Calculated properties

RuAl2 [I4/mmm, #139], Ge-on-Al substitution (GeAl), substituted fraction x = 1/32 / PET-MAD-S 1.6 (machine-learned potential) / ΔE_sub 1.09 eV
Li2AlBS4 [I-4, #82], Ge-on-B substitution (GeB), substituted fraction x = 1/8 / r²SCAN / ΔE_sub 1.57 eV
Na2AgP [Cmcm, #63], Cd-on-Na substitution (CdNa), substituted fraction x = 1/16 / r²SCAN / ΔE_sub 1.38 eV
Hf3Ti2Se9Te [P3m1, #156], vanadium-on-Hf substitution (site 1 of 3), substituted fraction x = 1/9 / r²SCAN (remark: doubtful: it includes the strain energy of another functional's geometry) / ΔE_sub 2.49 eV
Sc3CoGa3Ge2 [P31m, #157], Al-on-Ge substitution (AlGe), substituted fraction x = 1/6 / r²SCAN / ΔE_sub 0.70 eV
ordered Ti5Ge1.5Si1.5 [P-62m, #189], Al-on-Si substitution (AlSi), substituted fraction x = 1/6 / PET-OMat-S (machine-learned potential) / ΔE_sub 1.36 eV
stishovite (SiO2), Cr-on-Si substitution (CrSi), substituted fraction x = 1/16 / PBEsol / ΔE_sub 3.11 eV
LuAG (Lu3Al5O12), Ti-on-Lu substitution (TiLu), substituted fraction x = 1/12 / SevenNet-l3i5 (machine-learned potential) / ΔE_sub 3.18 eV
Y3Pt2Si3 [Cmcm, #63], As-on-Si substitution (AsSi) (9-fold site), substituted fraction x = 1/18 / PBEsol / ΔE_sub -0.53 eV
Zr2AuAg [I4/mmm, #139], Zn-on-Ag substitution (ZnAg), substituted fraction x = 1/8 / r²SCAN / ΔE_sub -0.46 eV
SnTiNb2S8 [C2], Ag substituting for Sn, 1 in 4 / HSE06+D3(BJ) (remark: doubtful: the cells may differ in a second way, such as a distortion that only some of them made, so their differences needn't come from the stated change) / ΔE_sub 0.94 eV
TaB2 [P-3m1], Al substituting for Ta, 1 in 18 / r²SCAN / ΔE_sub 2.06 eV
BaSe3 [Cmcm, #63], I-on-Se substitution (ISe) (5-fold site), substituted fraction x = 1/24 / SevenNet-0 (machine-learned potential) / ΔE_sub -0.63 eV
BaAg2SnSe3Te [P1, #1], In-on-Sn substitution (InSn), substituted fraction x = 1/4 / PET-OMat-S (machine-learned potential) / ΔE_sub -0.16 eV
chalcopyrite AgAlTe2, Mo-on-Al substitution (MoAl), substituted fraction x = 1/8 / MACE-MPA-0+D3(BJ) (machine-learned potential) / ΔE_sub 2.72 eV
Nb3S [C2, #5], N-on-S substitution (NS), substituted fraction x = 1/8 / r²SCAN / ΔE_sub 1.55 eV